| formula | theory | remark | breaking Si-F bond distance at the TS [angstrom] | abs(ν<sub>imag</sub>) at the TS, rigid slab [1/cm] | net adsorbate charge at the transition state from Bader analysis [e] | ZPE correction to the forward barrier [eV] |
|---|---|---|---|---|---|---|
| the reaction SiF3CH3* → SiF2CH3* + F* on Si/Ti-terminated C54-TiSi2(131) (axes a < b < c) | rev-vdW-DF2 | DFT didn't follow the whole path | 1.69 | 147 | -0.23 | -0.03 |
| surface dissociation step SiF<sub>4</sub>* + * → SiF<sub>3</sub>* + F* on Co/Si-terminated CoSi<sub>2</sub>(110) | rev-vdW-DF2 | - | 1.72 | 72 | -0.51 | -0.04 |